DFT results

At the PET-OMat-S (machine-learned potential) level, TiPt7 (space group Fm-3m, #225) shows a lowest optical phonon at the zone centre (negative if imaginary) of 48.37 cm⁻¹.
At the HSE06 level, Sn6SSeTe4 (space group Cm) shows a calculated smallest direct gap of 0.305 eV.